Computed values

crystal, space group, system, method, average electron effective mass [m0]
YCuSe2, P21/c, +3% biaxial strain in the (100) plane, GGA-PBEsol, 0.19
HfSi3O8, C2, -, GGA-PBEsol, 0.60
ScInO3, R32, -1% biaxial strain in the (0001) plane, r²SCAN, 0.37
Mg5ZnO6, C2/m, (001) in-plane biaxial strain of +2%, AM05, 0.30
ordered Na0.5Li0.5Ta0.5Nb0.5O3, R3, "uniaxial ε_[1-100] = +1%, ε⊥ = 0", RPBE, 1.20
SnSiO4, Pc, "+2% biaxial strain in the (001) plane, other dimensions held", r²SCAN, 0.61
Zn2SSe, P3m1, -, r²SCAN, 0.17
Cd4SSe3, Cm, "+3% uniaxial strain along [010], other dimensions held", GGA-PBEsol, 0.06